Calculated properties

tetragonal Cu2MgSiTe4 (No. 121), phosphorus substitutional on silicon (P_Si), in the growth that favours it most; r²SCAN+rVV10 with HSE06 band edges; charge-state +1 formation energy (E<sub>F</sub> at the VB maximum) 1.17 eV; charge-state 0 formation energy (E<sub>F</sub> at the VB maximum) 1.83 eV; charge-state -1 formation energy (E<sub>F</sub> at the VB maximum) 2.94 eV
Sr<sub>2</sub>TeF<sub>2</sub> (I4/mmm), I substituting for Te (I<sub>Te</sub>), under the most favorable growth conditions for the defect; r²SCAN with HSE06 band edges; charge-state +1 formation energy (E<sub>F</sub> at the VB maximum) -2.14 eV; charge-state 0 formation energy (E<sub>F</sub> at the VB maximum) 0.83 eV
monoclinic HfO<sub>2</sub>, Ta interstitial defect (Ta<sub>i</sub>), under the most favorable growth conditions for the defect; r²SCAN with HSE06 band edges; charge-state -1 formation energy (E<sub>F</sub> at the VB maximum) 11.51 eV
LaSbS2Br2 (P21/c), Mg on La's site, site 4e at 0.38 0.62 0.26, in the growth that favours it most; r²SCAN+rVV10 with HSE06 band edges (remark: further charges may be stable); charge-state +1 formation energy (E<sub>F</sub> at the VB maximum) 1.30 eV; charge-state -1 formation energy (E<sub>F</sub> at the VB maximum) 2.52 eV